Computed values

Within hybrid DFT (HSE06), ZnSe in P63/mmc (remark: doubtful) is found to have a computed E_gap of 0.49 eV. Experimentally, ZnSe (phase not stated) has a band gap of 2.7 eV (300 K, direct; zincblende and wurtzite not distinguished).
infinite-layer SrCuO2 ((001) plane strained biaxially by +1.6%, remaining dimensions unchanged) was studied in LDA (VWN), where its density of electronic states g(E) within roughly 0.2 eV on either side of the Fermi level equals 0.192 states/eV per atom and its mean magnitude of the group velocity on the Fermi surface equals 6.434 10⁵ m/s.
Within TASK, InGa4As2P3 in R3m, #160 is found to have a computed E_g (direct) of 1.769 eV.
Within hybrid DFT (HSE06), the lutetium carbide Lu3C in Immm, #71 (remark: without LO-TO splitting) is found to have a top zone-centre optical mode of 399 1/cm.
pyrochlore Lu2V2O7 in Fd-3m (at 12 GPa) was studied in AM05, where its total magnetic moment per atom equals 0.18 μ_B/atom. Experiment gives Lu2V2O7 (pyrochlore, Fd-3m) at ambient pressure a saturation moment per atom of 0.169 μB (4.2 K).
Within DFT-PBEsol, intermetallic PdNi2Al in P4/mmm, #123 (at 7.5 GPa) (remark: without LO-TO splitting) is found to have a top zone-centre optical mode of 334 1/cm.
In4AlSbP4 in Imm2, #44 was studied in DFT (LDA), where its atomic volume equals 25.6 A^3/atom.
the yttrium silver phosphide YAg3P in P4mm, #99 was studied in DFT (r2SCAN), where its atomic volume equals 19.8 A^3/atom.
intermetallic Hf2CuPd in Fm-3m, #225 was studied in PET-OMat-S (machine-learned potential), where its atomic volume equals 17.7 A^3/atom.
AsTeS2 in P1, #1 was studied in DFT (LDA) (remark: doubtful), where its harmonic mean of the directional hole effective masses equals 0.425 mₑ.
Sc2Au4ZnGa in P4/mmm (on the lattice of Sc2Rh4ZnGa) was studied in DFT (r2SCAN), where its density of electronic states g(E) within roughly 0.2 eV on either side of the Fermi level equals 0.394 states/eV per atom.
Within DFT (r2SCAN), In4GaAlAs6 in P3m1 is found to have a lowest zone-center optical phonon frequency (negative if imaginary) of 30.83 1/cm, a Tr(κ_L)/3 at 300 K of 15.37 W/mK, a phonon thermal conductivity perpendicular to the c-axis at 300 K of 17.56 W/mK and a lattice thermal conductivity (κ_xx + κ_yy + κ_zz)/3 at 300 K with one isotope per element of 15.42 W/mK.